1. DyIr3B2 (space group P6/mmm): isotropic Eliashberg theory in r2SCAN isotropic Migdal–Eliashberg critical temperature 6.0 K
2. Hg₃Sb₂F₁₂ (space group P-1): HSE computed electronic band gap 3.00 eV
3. Rh2ZnH2 (space group I4/mmm): r²SCAN formation energy per atom -0.18 eV/atom
4. TcAl (space group P4/mmm): r²SCAN mean atomic volume 14.0 A^3/atom
5. Li3Cu3Nb2S8 (space group I213): r²SCAN formation energy per atom -1.00 eV/atom
6. beta-gallium(III) oxide (space group C2/m): r2SCAN+rVV10 with independent particles and HSE06's gap, at 589 nm optical birefringence at λ = 589 nm (provided ħω is below the direct bandgap) 0.021, index of refraction at λ = 589 nm (if hν is below the direct bandgap) 1.89
7. LiThSb (space group P4/nmm): GGA-PBEsol electron-phonon resistivity at 300 K along the direction of highest conductivity 50.93 μΩ cm, ratio of the largest to the smallest principal resistivity 1.07, phonon-limited electrical resistivity at 77 K from the Ziman formula 9.41 μΩ cm, temperature coefficient of resistivity (TCR) due to electron-phonon scattering at 300 K 0.36 % per K, Drude transport lifetime τ_tr at T = 300 K 11.8 fs, plasma frequency (PBEsol) 2.82 eV
8. Hf₃HgB₄ (space group P-6m2): r²SCAN density 12.72 g/cc, E_hull (compound itself excluded from the hull) -11 meV per atom, cohesive energy (E_coh) 6.38 eV/atom, electronic density of states at the Fermi level N(E_F) 0.23 per eV per atom
9. Pd₄Be₃Al (space group P4/mmm): r²SCAN electrical resistivity due to phonon scattering at 300 K in the direction of highest conductivity, calculated with r²SCAN 7.14 μΩ cm, r2SCAN electrical resistivity anisotropy ratio (max/min) 1.49, r2SCAN electron-phonon resistivity at 77 K in the Ziman approximation 1.26 μΩ cm, temperature coefficient of resistivity (TCR) due to electron-phonon scattering at 300 K 0.39 % per K, r2SCAN Drude scattering time τ at 300 K 13.2 fs, ħω_p (r²SCAN) 6.36 eV
10. ZnIn2Te4 (space group I-42m): r²SCAN net magnetization 0.00 μ_B/atom
11. TiWB₄ (space group P6/mmm): r²SCAN mean atomic volume 8.6 A^3/atom
12. Li8SnO6 (space group R-3), temperature: 300: Boltzmann equation in PET-MAD, on a structure that the potential relaxed and DFT didn't fractional contribution of the wave-like channel to κ_ph at T = 300 K from the BTE using a machine-learning potential (MLP) 19 %, MLIP-BTE ratio of four-phonon to total scattering for heat-conducting modes at T = 300 K 13 %, phonon mean free path at 50% cumulative lattice thermal conductivity at 300 K (BTE, machine-learning potential) 19.6 nm
13. Sr₂FeRuO₄ (space group I4/mmm): r²SCAN maximum eigenvalue of the hole effective-mass tensor 13.396 mₑ, vertical energy spacing from the valence band edge to the next band below 0.68 eV
14. Li9MgB9 (space group P-6m2): r²SCAN formation energy per atom -0.19 eV/atom
15. BaIn₂Br₄ (space group Pmmn): r2SCAN+rVV10 conduction-band density of states effective mass 0.73 mₑ, electron effective mass in the lightest direction 0.33 mₑ, electron effective mass in the heaviest direction 2.68 mₑ, splitting between the lowest and next conduction bands at the conduction band minimum 0.29 eV, density of states effective mass of holes m_dh 0.39 mₑ, effective hole mass m_h* along the direction of smallest mass 0.15 mₑ
16. tellurium tetrachloride (TeCl₄) (space group Fdd2): r2SCAN+rVV10 density 3.04 g/cc, E_hull (compound itself excluded from the hull) 15 meV per atom, cohesive energy (E_coh) 2.34 eV/atom [lab value: TeCl4 (C2/c): density 3.01 g/cm³ (single crystal), cohesive energy 2.11 eV per atom (heats of formation)]
17. antiperovskite Mg3AsN (space group Pm-3m): HSE net magnetization 0.00 μ_B/atom
18. LaRh₄H₆ (space group P-6m2): r²SCAN formation energy per atom -0.20 eV/atom
19. Sr₃SnSeS₃ (space group Pmn2₁): a calculation of effective masses (r2SCAN on HSE06's structure, without spin-orbit coupling) ⟨m_h*⟩ 0.17 mₑ, conduction-band density of states effective mass 0.71 mₑ, electron effective mass in the lightest direction 0.11 mₑ, electron effective mass in the heaviest direction 19.49 mₑ, splitting between the lowest and next conduction bands at the conduction band minimum 0.38 eV, density of states effective mass of holes m_dh 0.54 mₑ
20. LiNiAl₂ (space group Fm-3m): r²SCAN electrical resistivity due to phonon scattering at 300 K in the direction of highest conductivity, calculated with r²SCAN 4.93 μΩ cm, r2SCAN electrical resistivity anisotropy ratio (max/min) 1, r2SCAN electron-phonon resistivity at 77 K in the Ziman approximation 0.43 μΩ cm, r2SCAN phonon-limited TCR at 300 K 0.414 % per K, r2SCAN Drude scattering time τ at 300 K 20.6 fs, ħω_p (r²SCAN) 6.94 eV
21. YTh (space group P4/mmm): r²SCAN mean atomic volume 32.5 A^3/atom
22. RbAu₃Se₂ (space group P-3m1): r2SCAN, of the electrons alone, at long wavelengths birefringence 0.367, RI 2.564
23. Mg₇H₁₀F₄ (space group C2/m): HSE computed lowest direct bandgap 6.19 eV, density 1.29 g/cc, E_hull (compound itself excluded from the hull) 51 meV per atom
24. KYBeSe₃ (space group Cmcm): r2SCAN+rVV10 net magnetization 0.00 μ_B/atom